Calculated properties

DFT-r2SCAN predicts that a neutral Sc vacancy in Sc6Au5Zn in Cmmm has a total magnetic moment change ΔM upon vacancy formation of 0.00 Bohr magnetons.